GaInO4Zn, O PKA, layered, Ga/Zn-ordered structure, axes b < a < c, bonded to 2 Ga and 2 Zn, 182-atom cell at 0 K, kicked about 3° off the line of one of its bonds, towards that neighbour, 3° from pointing at a bonded neighbour, 82° from the c axis, on a line that passes 0.1 Å from the Ga atom 1.9 Å ahead, one trajectory after a recoil of 35.7 eV; r2SCAN molecular dynamics (remark: may be off, as a trajectory didn't conserve energy well); distance between the recoiling atom and its original site 312.73 fs into the recoil: 4.60 Å; distance between the recoiling atom and its original site 470.23 fs into the recoil: 4.47 Å; distance between the recoiling atom and its original site 702.72 fs into the recoil: 4.76 Å
MoS2, S PKA, 2H polytype, bonded to 3 Mo, 150-atom cell at 0 K, at r2SCAN+rVV10's lattice, kicked along [-1 0.04 0.96 0.42], 4° from pointing at a bonded neighbour, on a line that passes 0.2 Å from the Mo atom 2.4 Å ahead, one trajectory after a recoil of 24.8 eV; r2SCAN molecular dynamics; distance between the recoiling atom and its original site 444.49 fs into the recoil: 5.75 Å; distance between the recoiling atom and its original site 663.24 fs into the recoil: 5.27 Å
ordered In0.5Ga0.5As, As PKA, CuAu-ordered zinc blende structure, bonded to 2 Ga and 2 In, 144-atom cell at 0 K, kicked about 3° off [-1-1-1], 2° from pointing at a bonded neighbour, on a line that passes 0.1 Å from the In atom 2.6 Å ahead, one trajectory after a recoil of 11.9 eV; r2SCAN molecular dynamics; distance between the recoiling atom and its original site 7.11 fs into the recoil: 0.39 Å; distance between the recoiling atom and its original site 9.25 fs into the recoil: 0.50 Å; distance between the recoiling atom and its original site 13.91 fs into the recoil: 0.71 Å; distance between the recoiling atom and its original site 20.15 fs into the recoil: 0.91 Å; distance between the recoiling atom and its original site 27.17 fs into the recoil: 0.95 Å; distance between the recoiling atom and its original site 39.95 fs into the recoil: 0.76 Å